First-principles data

| Formula | System | Functional | Remark | Total electron-impact ionization cross section Q_ion(10 eV) [Å²] | Total electron-impact ionization cross section Q_ion(12 eV) [Å²] | Total electron-impact ionization cross section Q_ion(15 eV) [Å²] | Total electron-impact ionization cross section Q_ion(20 eV) [Å²] | Total electron-impact ionization cross section Q_ion(30 eV) [Å²] | Total electron-impact ionization cross section Q_ion(50 eV) [Å²] |
|---|---|---|---|---|---|---|---|---|---|
| gaseous InBr3(PMe3) | name: tribromo(trimethylphosphine)indium | binary-encounter-Bethe (BEB) theory on Hartree-Fock orbitals with an ωB97M-V threshold | not checked against measurements | 0.0830 | 1.36 | 5.06 | 11.3 | 19.4 | 25.8 |